DFT results

With r2SCAN+rVV10, we obtain for a Pb_Cd center in wurtzite CdS (space group P6₃mc) a nearest-neighbour Pb–S distance, charge state +2 of 2.51 Å and an off-center displacement of Pb (charge state +2) of 0.02 Å.